| Compound | Space group | System | Functional | Remark | Result |
|---|---|---|---|---|---|
| beta-ditantalum hydride | C222 | r²SCAN geometry, a < b < c setting | r2SCAN + SOC | - | Fermi velocity averaged over the Fermi surface 6.32 ×10⁵ m/s |
| rock salt AlN with Y on 25% of the cation sites | - | stress-free, one quasi-random Al36Y12N48 cell | GGA-PBEsol | the same calculation in r2SCAN+rVV10 missed its lab check | energy relative to the wurtzite phase 285.4 meV per formula unit |
| cubic boron phosphide | F-43m | 90° Shockley partial, Burgers vector 1/6⟨112⟩, line along ⟨110⟩, glide plane (111), core structure: glide set, with the single-period reconstruction, dipole array with cores 16 Å apart | r2SCAN meta-GGA | not checked against measurements; the cell has little or no gap, so it may not be converged | d_min(B-P) at the B core 1.90 Å; d_max(B–P) at the B core 2.06 Å; d(B-B) at the B core 1.88 Å |
| hexagonal silicon carbide | P6_3mc | interstitial Ni at the Si core of the basal 90° Shockley partial, 4H polytype, Burgers vector 1/3⟨1-100⟩, line along ⟨11-20⟩, glide plane (0001), core structure: glide set, with the double-period reconstruction, one defect per 12.3 Å of line | r2SCAN meta-GGA | this method missed its lab check in Si | binding energy to the dislocation (positive = attractive) at a Fermi level 0.48 eV above the VBM 2.12 eV; binding energy to the dislocation (positive = attractive) at a Fermi level 2.4 eV above the VBM 1.87 eV |
| Zr2Ga | I4/mcm | r2SCAN structure | GGA-PBEsol | - | areal ballistic conductance for transport normal to the (001) plane 0.684 ×10¹⁵ S/m²; areal ballistic conductance for transport normal to the (100) plane 0.532 ×10¹⁵ S/m²; areal ballistic conductance for transport normal to the (110) plane 0.526 ×10¹⁵ S/m²; areal ballistic conductance for transport normal to the (101) plane 0.689 ×10¹⁵ S/m²; areal ballistic conductance for transport normal to the (111) plane 0.656 ×10¹⁵ S/m² |
| AlN(0001), with NH2 on three in four of the top Al atoms and NH3 on the rest | - | Si atom (in Cl5Si2; bonded to 3 Cl and Si) of reacted Si2Cl6 (split into Cl5H2NSi2 (with NH2 from the slab, with no bond to the surface) and Cl (on Al)), coverage 1.00 per nm² | r2SCAN ΔSCF on r2SCAN+rVV10 geometries | its lab check passed, but had no case like this; the slab has an unscreened polarization field; the slab's own field lowers the top's lines by roughly 0.55 eV against the substrate's; other products may be lower | Si 2p3/2 core ionization energy (relative to the vacuum level of the surface with no adsorbate, calibrated using one experimental peak) 107.33 eV |
| a vacancy of Te beside a vacancy of Te across the layer in free-standing monolayer 2H-MoTe2 | - | - | r2SCAN+rVV10 + SOC | such values missed their lab check | trap level Et − Ev (0/-) 0.92 eV; trap depth Ec − Et (0/-) 0.12 eV; absolute (0/-1) transition level (vacuum level = 0) -4.03 eV; trap level Et − Ev (-/2-) 1.50 eV; trap depth Ec − Et (-/2-) -0.47 eV; absolute (-1/-2) transition level (vacuum level = 0) -3.44 eV |
| reaction of adsorbed Si2H6 with adsorbed Br to form adsorbed SiH3SiH2 and adsorbed HBr on the Si-terminated (110) facet of Mo3Si | - | - | RPBE//rev-vdW-DF2 | an adsorbate has partly split | ΔE‡ from the separately adsorbed reactants 0.93 eV |
| dissociative electron attachment to gas-phase Co(O)H yielding CoH⁻ + O | - | - | ωB97M-V//ωB97X-D3(BJ) | not checked against measurements; unsure, as CCSD(T) disagrees; a ground state's spin is unsure | 0 K thermochemical limit for the reaction 3.15 eV |
| gaseous BeCl2 in the saturated vapor over solid BeCl2 | - | chain structure, space group Ibam, 2 formula units per primitive cell | r2SCAN-D4//rev-vdW-DF2 | the same calculation in rev-vdW-DF2 missed its lab check on differences between like compounds; melting and decomposition are ignored | mole fraction at the temperature giving a vapor pressure of 1 Torr 0.57 |
| gaseous MnBr3 | - | name: manganese tribromide | r2SCAN-D4//ωB97X-D3(BJ) | not checked against measurements | vertical ionization potential 9.75 eV; IE_ad (rearranged cation structure) 9.96 eV; vertical first electron affinity 3.61 eV; adiabatic electron affinity EA_ad 4.13 eV; vertical detachment energy (VDE) of the anion 4.44 eV |
| near-interfacial V_O in an amorphous Al2O3/InGaZnO4 bilayer, both layers amorphous | - | in the amorphous Al2O3, 1.2 Å away from interface 1 | r2SCAN meta-GGA | one site in one model; a metastable level in HSE06; includes a wider rearrangement of the stack; the same calculation in HSE06 missed its lab check | +1/0 trap level above the valence band edge of amorphous InGaZnO4 1.51 eV |
| amorphous Si3N4 with 4.3 NH2 and 4.3 NH per nm², carrying the product of Ru(chd)(CO)3 → Ru(chd)(CO)2* + CO | - | reaction Ru(chd)(CO)2* + H2 → RuH(CO)2(chd·H)* (and then RuC8H10O2 leaves to the gas), 1.16 nm² cell, gas at 10 Pa | transition-state theory on ωB97M-V//r2SCAN+rVV10 | not checked against measurements; its edge-sharing tetrahedra may be unusually reactive; one patch of a glass that a learned potential made; the slab has a lower form | log10(k/s⁻¹) from the adsorbed state at 250 °C 3.8 |
| the gas-phase reaction Sb(SMe)3 → Sb(SMe)2 + SMe | - | - | a collision-limit estimate on r2SCAN-D4//PBE0-D3(BJ) | not checked against measurements | common logarithm of an upper bound on the high-pressure-limit rate constant in s⁻¹ at 200 °C -6.8; common logarithm of an upper bound on the high-pressure-limit rate constant in s⁻¹ at 300 °C -2.3; common logarithm of an upper bound on the high-pressure-limit rate constant in s⁻¹ at 400 °C 0.8 |
| deprotonation of [NbOCl(OH)2(H2O)2] to [NbOCl(OH)3(H2O)]⁻ and H⁺ in aqueous solution | - | - | r2SCAN-D4/SMD//B3LYP-D4 with no outer waters and a literature proton hydration energy | the same calculation in ωB97M-V/SMD missed its lab check; the method's mean absolute error on like measurements is 4.0 log units | pK_a at 25 °C 4.1 |
| near-interface Ge dangling bond (back bonds: 2 Ge, 1 O) in GeO2 on Ge(001) | - | 0.9 Å into the Ge from interface 1, total charge +1, reaction: Ge-H + H on an anion → bare Ge + H2 | HSE06 hybrid DFT | one path at one site in one model; not checked against measurements | activation energy for the reverse reaction, Ea,r 0.12 eV |